Computed values

According to r²SCAN, a (100)-oriented film of In6 Y1 (around 10 angstroms thick, outermost indium swapped out for gallium) has a density of states within about 0.2 eV of the Fermi level of 0.442 states/eV per atom. According to r²SCAN, the (001) surface of Cd4HgO5 (I4/m) (9.4 Å film) (remark: doubtful: the average over energy may be far from the value at the Fermi level itself, and can even change the other way) has a density of states within about 0.2 eV of the Fermi level of 0.274 states/eV per atom. At the MS1 level, the (010) surface plane of N2 Sc1 Ti2 (Immm, no. 71) (film thickness 8.2 Å) shows a density of states within about 0.2 eV of the Fermi level of 0.586 states/eV per atom. At the SOGGA level, the (11-20) surface plane of As1 P1 Sb2 Zr4 (P-3m1, no. 164) (film thickness 9.6 Å) shows a density of states within about 0.2 eV of the Fermi level of 0.490 states/eV per atom. At the optB86b-vdW level, MgYPdAu (F-43m) shows a density of states within about 0.2 eV of the Fermi level of 0.582 states/eV per atom and a mean Fermi velocity of 6.811 10⁵ m/s. According to r2SCAN+D3(BJ), a two-dimensional crystal of Sc1 Se4 Te1 (C2/m, no. 12) (1L) has a density of states within about 0.2 eV of the Fermi level of 0.511 states/eV per atom. According to PBEsol, N1 Nb2 Zr1 (P4/nmm, no. 129) has a density of states within about 0.2 eV of the Fermi level of 0.740 states/eV per atom. According to HSE06, the (100) surface plane of C1 Cr2 Sc2 Si2 (C2/m, no. 12) (film thickness 4.2 Å) has a density of states within about 0.2 eV of the Fermi level of 0.238 states/eV per atom, a spin polarisation near the Fermi level of 44.72 % and a largest spin moment on one atom of 2.968 μB. At the optB88-vdW level, Nb3 Se2 (I4/mmm, no. 139) shows a density of states within about 0.2 eV of the Fermi level of 0.425 states/eV per atom. According to PBEsol+SOC, the (001) surface plane of neptunium monosulfide (Fm-3m, no. 225) (film thickness 8.1 Å) has a density of states within about 0.2 eV of the Fermi level of 2.682 states/eV per atom, a largest spin moment on one atom of 3.385 μB and a largest orbital moment on one atom, in size of 3.329 μB. At the r2SCAN+SOC level, the (11-20) surface of VPdS2 (P-6m2) (4.6 Å film) shows a density of states within about 0.2 eV of the Fermi level of 0.780 states/eV per atom. At the PBEsol level, the (100) surface plane of Ir1 Pt1 Zn1 Zr1 (I-4m2, no. 119) (film thickness 8.2 Å) shows a density of states within about 0.2 eV of the Fermi level of 0.636 states/eV per atom. At the PBEsol level, the (110) surface plane of Au3 Ge2 (P-1, no. 2) (film thickness 8.9 Å) (remark: doubtful) shows a density of states within about 0.2 eV of the Fermi level of 0.360 states/eV per atom. At the HSE12s level, the (101) surface plane of N1 Nb1 Zr1 (P4/nmm, no. 129) (film thickness 9.1 Å) shows a density of states within about 0.2 eV of the Fermi level of 0.602 states/eV per atom. At the rVV10 level, the (100) surface plane of Ca1 N1 Rh1 Si1 (P4/nmm, no. 129) (film thickness 5.8 Å) shows a density of states within about 0.2 eV of the Fermi level of 0.319 states/eV per atom. At the mBEEF level, the (101) surface plane of B2 Ba1 Co2 (I4/mmm, no. 139) (film thickness 13.7 Å) shows a density of states within about 0.2 eV of the Fermi level of 0.409 states/eV per atom.